Relaxed structures from a DFT study of O on P's site at the P core of the 30° Shockley partial in GaP (F-43m)

They can include metastable forms and reference structures, such as a clean host or a free molecule. Learned potentials proposed many of the starting structures, and made any amorphous part.

The defect in the dipole's cell (Ga288OP287, charge -3), relaxed in r2SCAN:
576
Lattice="20.6184 -18.908 0.9328 19.5518 18.908 -0.8187 0 0 15.4207" pbc="T T T"
P 12.013 9.035 -0.328
Ga 27.624 9.872 -0.292
P 16.54 5.893 -0.169
Ga 25.446 6.687 -0.205
P 18.745 9.034 -0.157
P 25.417 9.043 -0.213
Ga 14.256 9.818 -0.217
Ga 20.973 9.823 -0.157
P 14.278 12.186 -0.195
Ga 23.202 12.979 -0.166
Ga 16.593 3.53 -0.106
Ga 23.289 3.532 -0.095
P 23.23 5.891 -0.149
Ga 18.768 6.673 -0.143
P 20.975 12.182 -0.127
Ga 16.521 12.965 -0.127
P 23.197 15.341 -0.101
P 16.577 15.326 -0.044
Ga 18.822 16.119 -0.022
Ga 12.42 -2.764 0.193
Ga 25.819 -2.755 0.232
P 10.226 -3.566 0.301
P 28.166 -6.681 0.404
Ga 10.273 -5.907 0.368
P 30.419 -3.45 0.391
Ga 30.403 -5.839 0.489
P 8.059 -6.696 0.553
Ga 5.82 -2.647 0.606
O 5.756 -0.71 0.598
Ga 32.688 -2.698 0.827
Ga 4.068 0.197 0.878
P 39.617 -0.424 1.07
Ga 37.43 0.395 1.125
P 32.865 -0.351 1.227
P 4.198 2.605 1.215
Ga 33.17 3.612 1.439
P 6.432 5.816 1.441
Ga 6.446 3.415 1.455
P 33.203 5.962 1.467
Ga 8.665 6.641 1.544
P 30.955 2.892 1.604
Ga 28.76 6.748 1.597
P 28.742 9.091 1.607
Ga 10.895 9.856 1.573
P 8.804 -0.458 1.743
P 10.973 2.704 1.687
P 13.164 5.886 1.676
P 26.563 5.907 1.714
Ga 15.399 6.67 1.744
P 15.386 9.037 1.722
Ga 24.303 9.828 1.721
P 24.285 12.18 1.749
P 17.73 2.744 1.839
P 24.408 2.744 1.837
Ga 13.201 3.513 1.751
Ga 19.949 3.526 1.847
Ga 26.615 3.545 1.771
P 19.891 5.886 1.791
Ga 22.112 6.675 1.778
P 22.083 9.032 1.766
Ga 17.621 9.817 1.768
P 17.633 12.179 1.801
Ga 19.867 12.964 1.814
P 28.883 -0.391 1.879
Ga 11.031 0.335 1.881
Ga 24.528 0.384 1.935
P 19.904 15.322 1.895
Ga 22.135 16.114 1.879
P 15.639 -0.4 1.959
P 22.318 -0.413 1.97
Ga 17.845 0.385 1.954
P 18.024 -16.145 2.128
Ga 20.263 -15.364 2.113
P 20.227 -3.555 2.096
P 13.542 -3.547 2.128
Ga 15.747 -2.758 2.08
Ga 22.45 -2.774 2.109
P 20.312 -12.999 2.183
Ga 15.871 -12.179 2.218
Ga 22.555 -12.234 2.217
P 22.562 -9.864 2.226
P 15.868 -9.823 2.228
Ga 18.092 -9.049 2.201
P 18.063 -6.69 2.17
P 24.781 -6.713 2.239
Ga 13.598 -5.899 2.203
Ga 20.289 -5.916 2.171
P 26.968 -3.544 2.203
Ga 9.088 -2.742 2.213
Ga 29.198 -2.711 2.241
Ga 30.936 0.633 2.238
Ga 24.799 -9.083 2.291
Ga 11.413 -9.04 2.31
P 11.387 -6.694 2.285
Ga 27.013 -5.909 2.304
P 29.285 -9.877 2.42
P 31.529 -6.668 2.451
Ga 6.924 -5.87 2.471
P 6.887 -3.508 2.513
Ga 33.78 -5.91 2.655
P 33.83 -3.546 2.736
Ga 36.097 -2.778 2.826
P 2.811 -0.439 2.805
Ga 0.598 0.377 2.873
P 36.329 -0.419 3.032
Ga 34.141 0.366 3.127
P 34.255 2.757 3.323
P 7.613 2.686 3.449
Ga 32.095 6.753 3.407
Ga 29.889 3.709 3.542
P 9.81 5.88 3.507
P 29.859 6.033 3.527
P 12.027 9.062 3.527
Ga 27.622 9.873 3.543
Ga 9.835 3.503 3.579
Ga 12.037 6.685 3.583
Ga 25.448 6.691 3.646
P 25.416 9.046 3.638
Ga 14.265 9.837 3.639
Ga 7.875 0.312 3.723
P 14.358 2.744 3.708
P 27.73 2.761 3.692
Ga 16.584 3.525 3.747
P 16.533 5.888 3.686
P 23.233 5.889 3.704
Ga 18.762 6.668 3.712
P 18.74 9.028 3.698
Ga 20.967 9.815 3.7
P 14.279 12.204 3.662
P 20.968 12.171 3.733
Ga 16.522 12.975 3.732
Ga 23.193 12.962 3.702
P 12.243 -0.406 3.848
Ga 14.457 0.381 3.842
Ga 27.798 0.377 3.822
P 21.075 2.738 3.784
Ga 23.288 3.53 3.758
P 16.57 15.336 3.82
P 23.214 15.309 3.776
Ga 18.814 16.131 3.84
P 18.977 -0.406 3.892
P 25.604 -0.41 3.9
Ga 21.189 0.378 3.884
P 21.375 -16.165 4.027
P 16.876 -3.544 4.017
Ga 12.401 -2.756 4.04
Ga 19.092 -2.765 4.007
Ga 16.918 -15.351 4.071
Ga 23.647 -15.431 4.052
P 16.971 -12.986 4.131
P 23.677 -13.045 4.133
Ga 19.201 -12.209 4.115
P 19.207 -9.845 4.129
Ga 21.441 -9.074 4.146
P 14.72 -6.681 4.129
P 21.415 -6.709 4.111
Ga 16.938 -5.901 4.091
Ga 23.646 -5.93 4.15
P 10.209 -3.562 4.135
P 23.586 -3.566 4.062
Ga 25.812 -2.762 4.095
P 25.929 -9.872 4.235
P 12.531 -9.808 4.229
Ga 14.752 -9.033 4.16
Ga 10.261 -5.905 4.211
P 30.433 -3.447 4.242
Ga 25.919 -12.253 4.26
Ga 28.167 -9.065 4.323
P 28.17 -6.679 4.258
Ga 30.408 -5.838 4.342
P 8.044 -6.684 4.371
Ga 5.868 -2.756 4.541
Ga 32.724 -2.731 4.67
Ga 31.002 0.632 4.72
Ga 3.843 0.395 4.788
P 5.978 -0.431 4.863
P 39.615 -0.409 4.912
Ga 37.409 0.392 4.988
P 33.05 -0.408 5.073
P 4.118 2.747 5.077
Ga 6.405 3.501 5.286
Ga 33.189 3.619 5.268
P 6.414 5.877 5.282
P 33.21 5.967 5.312
P 30.99 2.879 5.42
Ga 8.663 6.653 5.408
Ga 10.897 9.861 5.431
P 11.005 2.723 5.547
P 13.174 5.9 5.535
Ga 28.754 6.764 5.474
P 28.734 9.107 5.466
Ga 13.22 3.532 5.617
Ga 26.608 3.55 5.607
P 19.889 5.882 5.646
P 26.559 5.912 5.569
Ga 15.405 6.677 5.602
Ga 22.111 6.669 5.632
P 15.389 9.042 5.576
P 22.081 9.025 5.622
Ga 17.623 9.818 5.624
Ga 24.302 9.819 5.58
P 24.293 12.166 5.61
P 9.023 -0.436 5.742
P 29.059 -0.34 5.726
P 17.725 2.742 5.692
P 24.402 2.745 5.692
Ga 19.946 3.522 5.702
P 17.633 12.178 5.655
Ga 19.865 12.966 5.67
P 19.904 15.322 5.746
Ga 22.134 16.128 5.723
P 15.617 -0.398 5.79
P 22.297 -0.416 5.833
Ga 11.191 0.368 5.814
Ga 17.83 0.382 5.795
Ga 24.498 0.384 5.811
Ga 15.739 -2.755 5.928
P 18.019 -16.146 5.983
Ga 20.262 -15.367 5.967
P 20.314 -13.001 6.035
P 18.061 -6.69 6.024
Ga 20.286 -5.916 6.026
P 20.222 -3.556 5.95
P 13.534 -3.543 5.972
Ga 22.444 -2.775 5.965
Ga 15.876 -12.175 6.069
Ga 22.562 -12.244 6.064
P 22.567 -9.869 6.077
P 15.869 -9.82 6.081
Ga 18.093 -9.048 6.055
P 11.379 -6.688 6.134
P 24.79 -6.712 6.097
Ga 13.591 -5.896 6.053
P 26.99 -3.527 6.055
Ga 9.117 -2.77 6.08
Ga 29.227 -2.679 6.09
Ga 24.805 -9.087 6.151
Ga 11.408 -9.034 6.165
Ga 27.023 -5.898 6.158
P 29.287 -9.868 6.28
P 31.528 -6.663 6.309
Ga 6.956 -5.935 6.346
P 6.945 -3.609 6.407
Ga 33.778 -5.906 6.521
P 33.82 -3.54 6.614
Ga 36.083 -2.763 6.691
P 2.713 -0.418 6.685
Ga 0.544 0.388 6.755
P 36.275 -0.398 6.915
Ga 7.137 0.273 6.967
Ga 34.065 0.427 7.04
P 7.511 2.653 7.212
P 34.243 2.794 7.185
Ga 32.092 6.736 7.258
Ga 9.785 3.421 7.425
Ga 29.893 3.605 7.376
P 9.784 5.828 7.361
P 29.873 5.964 7.37
Ga 12.014 6.66 7.439
P 12.017 9.045 7.383
Ga 27.625 9.867 7.413
P 27.71 2.776 7.537
P 16.538 5.892 7.542
Ga 25.445 6.684 7.505
P 25.418 9.038 7.496
Ga 14.259 9.823 7.494
P 14.279 12.191 7.516
Ga 27.872 0.421 7.617
P 14.373 2.747 7.569
P 21.073 2.736 7.64
Ga 16.592 3.529 7.606
Ga 23.287 3.529 7.615
P 23.228 5.887 7.561
Ga 18.765 6.669 7.568
P 18.74 9.028 7.554
Ga 20.966 9.812 7.555
P 20.966 12.166 7.587
Ga 16.521 12.969 7.585
Ga 23.189 12.962 7.552
P 23.21 15.304 7.619
P 18.963 -0.408 7.742
P 25.658 -0.398 7.728
Ga 14.508 0.384 7.718
Ga 21.173 0.376 7.741
P 16.576 15.329 7.668
Ga 18.819 16.126 7.692
P 12.321 -0.406 7.759
P 21.36 -16.154 7.892
Ga 23.623 -15.382 7.943
Ga 16.918 -15.346 7.928
Ga 16.932 -5.903 7.944
P 23.592 -3.56 7.914
P 16.87 -3.545 7.868
Ga 12.415 -2.76 7.899
Ga 19.086 -2.767 7.861
Ga 25.819 -2.754 7.942
P 16.971 -12.981 7.986
P 23.668 -13.013 8.01
Ga 19.203 -12.208 7.969
P 19.208 -9.843 7.982
Ga 21.443 -9.074 7.997
Ga 14.747 -9.038 8.013
P 14.714 -6.683 7.98
P 21.417 -6.707 7.963
Ga 23.649 -5.926 8.003
P 10.225 -3.563 8.013
Ga 25.925 -12.264 8.141
P 25.932 -9.878 8.103
P 12.527 -9.82 8.079
P 28.167 -6.677 8.116
Ga 10.269 -5.902 8.073
P 30.421 -3.447 8.102
Ga 28.165 -9.061 8.182
Ga 30.405 -5.837 8.2
P 8.061 -6.707 8.255
Ga 5.861 -2.748 8.365
Ga 32.69 -2.696 8.537
Ga 3.88 0.322 8.631
P 6.013 -0.482 8.825
P 39.61 -0.416 8.787
Ga 37.426 0.394 8.836
P 32.874 -0.348 8.936
P 4.105 2.7 8.932
Ga 33.172 3.613 9.147
Ga 6.407 3.377 9.151
P 6.425 5.799 9.151
P 33.203 5.964 9.174
P 30.956 2.895 9.313
Ga 8.655 6.635 9.258
Ga 28.759 6.749 9.308
P 28.74 9.091 9.32
Ga 10.893 9.855 9.284
P 10.985 2.683 9.399
P 13.168 5.887 9.388
P 26.562 5.906 9.425
P 15.386 9.038 9.433
Ga 24.302 9.818 9.433
P 8.971 -0.483 9.547
P 24.406 2.744 9.547
Ga 13.196 3.512 9.463
Ga 26.615 3.545 9.481
P 19.89 5.883 9.502
Ga 15.399 6.672 9.455
Ga 22.111 6.67 9.489
P 22.081 9.025 9.477
Ga 17.62 9.818 9.479
P 17.631 12.179 9.512
P 24.295 12.163 9.46
Ga 19.864 12.966 9.524
P 28.886 -0.39 9.589
Ga 24.524 0.383 9.644
P 17.73 2.743 9.55
Ga 19.948 3.524 9.558
P 19.906 15.323 9.604
Ga 22.141 16.124 9.573
P 15.646 -0.399 9.663
P 22.312 -0.414 9.677
Ga 11.126 0.301 9.678
Ga 17.848 0.383 9.66
P 18.017 -16.144 9.839
Ga 20.252 -15.359 9.826
P 20.223 -3.556 9.804
P 13.544 -3.547 9.833
Ga 15.747 -2.757 9.788
Ga 22.447 -2.774 9.818
P 20.31 -12.995 9.895
Ga 15.872 -12.178 9.926
Ga 22.551 -12.222 9.931
P 22.561 -9.856 9.939
P 15.866 -9.822 9.935
Ga 18.092 -9.05 9.91
P 18.06 -6.69 9.877
Ga 13.596 -5.899 9.912
Ga 20.287 -5.919 9.88
P 26.968 -3.543 9.914
Ga 30.941 0.635 9.945
Ga 24.802 -9.086 10.009
Ga 11.412 -9.042 10.018
P 11.386 -6.698 9.991
P 24.782 -6.714 9.954
Ga 27.013 -5.908 10.016
Ga 9.131 -2.744 9.967
Ga 29.199 -2.71 9.952
P 29.283 -9.88 10.132
P 31.528 -6.668 10.162
Ga 6.955 -5.926 10.211
P 6.947 -3.606 10.252
Ga 33.779 -5.91 10.366
P 33.829 -3.545 10.447
Ga 36.095 -2.776 10.537
P 2.725 -0.423 10.553
Ga 0.548 0.384 10.629
P 36.334 -0.418 10.751
Ga 34.146 0.366 10.842
P 34.255 2.759 11.034
P 7.601 2.645 11.141
Ga 32.095 6.753 11.117
P 9.804 5.862 11.214
P 29.859 6.033 11.238
P 12.023 9.056 11.237
Ga 9.82 3.476 11.275
Ga 29.889 3.709 11.252
Ga 12.029 6.677 11.29
Ga 14.261 9.834 11.349
Ga 27.629 9.855 11.272
Ga 7.863 0.257 11.44
P 14.366 2.743 11.42
P 27.73 2.761 11.402
P 16.536 5.89 11.397
P 23.232 5.888 11.415
Ga 18.764 6.669 11.423
Ga 25.448 6.688 11.359
P 18.741 9.028 11.408
P 25.417 9.04 11.351
Ga 20.968 9.814 11.408
P 14.276 12.202 11.373
P 20.971 12.169 11.439
Ga 16.52 12.974 11.442
Ga 23.197 12.962 11.399
Ga 27.798 0.377 11.531
P 21.075 2.737 11.495
Ga 16.587 3.528 11.459
Ga 23.287 3.528 11.469
P 16.567 15.335 11.531
P 23.225 15.306 11.467
Ga 18.811 16.13 11.544
P 12.339 -0.417 11.606
P 18.977 -0.406 11.603
P 25.602 -0.409 11.609
Ga 14.52 0.382 11.579
Ga 21.188 0.377 11.594
P 21.354 -16.155 11.747
P 16.876 -3.544 11.727
Ga 19.092 -2.765 11.717
Ga 16.918 -15.351 11.784
Ga 23.615 -15.387 11.777
P 16.971 -12.985 11.843
Ga 19.201 -12.209 11.829
P 19.206 -9.844 11.84
P 14.72 -6.681 11.839
P 21.413 -6.709 11.823
Ga 16.937 -5.901 11.801
P 23.584 -3.565 11.772
Ga 12.427 -2.766 11.763
Ga 25.81 -2.762 11.805
P 23.666 -13.017 11.861
P 12.531 -9.809 11.939
Ga 21.44 -9.075 11.862
Ga 14.751 -9.034 11.869
Ga 10.278 -5.931 11.936
Ga 23.645 -5.93 11.861
P 10.247 -3.601 11.864
Ga 25.926 -12.277 11.98
P 25.933 -9.887 11.953
Ga 28.165 -9.068 12.035
P 28.169 -6.682 11.97
P 30.433 -3.448 11.953
P 8.062 -6.712 12.117
Ga 30.407 -5.84 12.054
Ga 5.886 -2.761 12.215
Ga 32.723 -2.731 12.381
Ga 31.003 0.631 12.428
Ga 3.897 0.356 12.476
P 6.031 -0.47 12.714
P 39.602 -0.412 12.664
Ga 37.402 0.392 12.723
P 33.05 -0.408 12.785
P 4.117 2.72 12.767
Ga 6.407 3.421 12.999
Ga 33.189 3.619 12.98
P 6.422 5.822 13.004
P 33.209 5.967 13.024
P 30.99 2.878 13.13
Ga 8.657 6.636 13.113
Ga 10.893 9.853 13.141
P 13.171 5.894 13.243
Ga 28.756 6.756 13.192
P 28.74 9.097 13.191
P 10.998 2.708 13.253
Ga 13.213 3.525 13.322
Ga 26.608 3.549 13.318
P 26.559 5.91 13.281
Ga 15.402 6.675 13.311
Ga 22.113 6.673 13.343
P 15.388 9.039 13.286
P 22.084 9.03 13.332
Ga 17.622 9.817 13.333
Ga 24.305 9.824 13.29
P 24.298 12.175 13.316
P 29.059 -0.341 13.435
P 17.73 2.744 13.404
P 24.402 2.745 13.403
Ga 19.949 3.525 13.413
P 19.891 5.886 13.356
P 17.634 12.176 13.364
Ga 19.866 12.963 13.374
P 19.902 15.319 13.449
Ga 22.128 16.118 13.4
P 9.046 -0.456 13.481
P 15.647 -0.399 13.528
P 22.297 -0.415 13.544
Ga 11.209 0.351 13.517
Ga 17.852 0.384 13.52
Ga 24.498 0.384 13.521
Ga 15.752 -2.757 13.648
P 18.017 -16.145 13.701
Ga 20.26 -15.366 13.687
P 18.061 -6.689 13.735
Ga 20.286 -5.916 13.737
P 13.55 -3.551 13.696
P 20.222 -3.555 13.662
Ga 22.444 -2.774 13.676
P 20.312 -13 13.754
Ga 15.875 -12.175 13.78
Ga 22.561 -12.245 13.796
P 22.566 -9.87 13.799
P 15.868 -9.82 13.792
Ga 18.092 -9.048 13.766
P 24.789 -6.714 13.807
Ga 13.6 -5.903 13.771
P 26.989 -3.528 13.765
Ga 9.143 -2.778 13.774
Ga 29.226 -2.68 13.799
Ga 24.806 -9.091 13.862
Ga 11.414 -9.045 13.884
P 11.391 -6.701 13.86
Ga 27.022 -5.899 13.868
P 29.283 -9.88 13.989
P 31.526 -6.669 14.02
Ga 6.958 -5.918 14.071
P 6.948 -3.578 14.119
Ga 33.775 -5.909 14.231
P 33.818 -3.544 14.325
Ga 36.081 -2.766 14.403
P 2.77 -0.437 14.394
Ga 0.584 0.382 14.487
P 36.263 -0.401 14.637
Ga 34.057 0.427 14.756
P 34.24 2.794 14.898
Ga 7.3 0.116 15.006
P 7.5 2.555 14.976
Ga 32.094 6.733 14.972
Ga 9.773 3.397 15.131
Ga 29.894 3.6 15.088
P 9.773 5.809 15.066
P 29.876 5.958 15.085
Ga 12.008 6.648 15.145
P 27.71 2.774 15.248
Ga 27.872 0.42 15.327
P 14.371 2.748 15.277
P 25.658 -0.399 15.438
Ga 14.51 0.388 15.44
P 21.076 2.738 15.352
P 12.317 -0.41 15.471
P 18.974 -0.407 15.465
Ga 21.181 0.378 15.457
P 21.38 -16.161 15.606
Ga 16.916 -15.346 15.643
P 23.592 -3.559 15.624
P 16.878 -3.547 15.586
Ga 19.092 -2.766 15.575
Ga 23.661 -15.435 15.656
P 23.68 -13.051 15.732
P 16.968 -12.981 15.699
Ga 19.199 -12.207 15.683
P 19.207 -9.842 15.695
Ga 21.441 -9.071 15.712
Ga 14.75 -9.041 15.727
P 14.721 -6.687 15.698
P 21.416 -6.705 15.675
Ga 16.938 -5.904 15.659
Ga 23.649 -5.925 15.711
Ga 25.929 -12.276 15.842
P 25.932 -9.888 15.811
P 12.531 -9.825 15.797
Ga 28.164 -9.066 15.889
